DFT results

We ran r2SCAN on F4MgSr in Cmc21 and found that its magnetization M is 0.00 Bohr magnetons per atom.
We ran r2SCAN on LaNiSn in Pnma and found that its magnetization M is 0.00 Bohr magnetons per atom.
When O3PdZr in P-1 is calculated with r2SCAN, the magnetization M is 0.00 Bohr magnetons per atom.
When Bi3GdO6 in P-42m is calculated with r2SCAN+rVV10 (remark: the magnetic order is undecided), the magnetization M is 0.00 Bohr magnetons per atom.
When BN5Zr3 in P21/m is calculated with r2SCAN, the magnetization M is 0.00 Bohr magnetons per atom.
We ran r2SCAN+rVV10 on Nb2O7Zr in Cm and found that its magnetization M is 0.00 Bohr magnetons per atom.
We ran r2SCAN on AuMnSi2 in P4/nmm and found that its magnetization M is 0.03 Bohr magnetons per atom.
We ran r2SCAN+rVV10 on BeCd2Te3 in Cc and found that its magnetization M is 0.00 Bohr magnetons per atom.
When PbFe4V2O12 in R3m is calculated with r2SCAN+U, the magnetization M is 0.00 Bohr magnetons per atom.
We ran r2SCAN+rVV10 on AlGe2NaSe2 in R3m and found that its magnetization M is 0.00 Bohr magnetons per atom.
When Ir2O7Ti in C2/m is calculated with r2SCAN+rVV10, the magnetization M is 0.00 Bohr magnetons per atom.
We ran HSE06 on CsS2Sc in C2/c and found that its magnetization M is 0.00 Bohr magnetons per atom.
When Os3W in P63/mmc is calculated with r2SCAN, the magnetization M is 0.00 Bohr magnetons per atom.
We ran PBEsol on AlFe2 in P-3m1 and found that its magnetization M is 1.37 Bohr magnetons per atom.
When HfInPo in P21/m is calculated with r2SCAN+rVV10, the magnetization M is 0.00 Bohr magnetons per atom.
When AuGaO5Pd2 in C2/m is calculated with r2SCAN+rVV10, the magnetization M is 0.02 Bohr magnetons per atom.